| crystal | space group | method | solar absorptance α$_{s}$ (flat surface) [%] | Q$_{LSP}$ (−ε′/ε″) at 633 nm | power reflection coefficient at 633 nm [%] | light transmittance τ$_{v}$ of a layer of thickness 10 nm under daylight illumination [%] | polarised reflectance contrast ΔR at 633 nm [points] | intermediate-to-maximum principal plasma frequency ratio |
|---|---|---|---|---|---|---|---|---|
| RaInSn$_{4}$ | P6/mmm, no. 191 | r2SCAN+rVV10 | 29 | 0.52 | 68 | 23 | 31 | 1 |